Computed values

LAK run on CoAu₃ (Pm3̄m) (remark: not the ground state) finished: largest atomic spin magnetic moment = 2.037 μ_B